DFT results

monoclinic ZrO2 (P2_1/c), H–F complex (H_i–F_O), charge 0, on the O site with 3 Zr at 2.05 to 2.16 Å by r2SCAN (remark: such values missed their lab check, which had only other elements) => initial-state Zr 3d binding-energy shift from the perfect crystal (one atom 5.3 Å from the defect's centre) -0.15 eV
HfZrO4 (Pc), C on O's site, polar orthorhombic phase, Hf and Zr in alternate (001) planes, charge -2, on the O site with 2 Hf at 2.12 to 2.24 Å and 2 Zr at 2.15 to 2.26 Å by r2SCAN (remark: such values missed their lab check, which had only other elements) => initial-state Zr 3d binding-energy shift from the perfect crystal (one atom 2.1 Å from the defect's centre, the lower in value of 2 sorts there) -1.22 eV, initial-state Zr 3d binding-energy shift from the perfect crystal (one atom 2.1 Å from the defect's centre, the higher in value of 2 sorts there) -1.06 eV, initial-state Zr 3d binding-energy shift from the perfect crystal (one atom 4.5 Å from the defect's centre) -0.42 eV